Computed values

## GaMnLa<sub>3</sub>Se<sub>7</sub> (P6<sub>3</sub>, hexagonal), P incorporated on the Se sublattice (site 2 of 3), sublattice concentration 1/28
DFT (LDA) results
remark: not the ground state
total magnetization of the cell: 19 μ_B
largest local magnetic moment (spin contribution): 4.497 μ_B

## Al<sub>2</sub>ZrSc<sub>9</sub> (P4/mmm, tetragonal), neutral Zr antisite on the Sc site (site 3 of 4), pure-element reservoirs, 24-atom supercell
SCAN+rVV10 results
remark: doubtful: it includes the strain energy of another functional's geometry
formation enthalpy: 0.04 eV

## Ru<sub>3</sub>WTi<sub>4</sub> (P4/mmm, tetragonal)
r2SCAN+rVV10 results
enthalpy of formation: -0.62 eV atom⁻¹

## (0 1 0) ScYTe<sub>3</sub> surface (P2<sub>1</sub>/m, monoclinic), 8.4 Å thin film
hybrid DFT (HSE06) results
E<sub>surf</sub>: 0.51 J m-2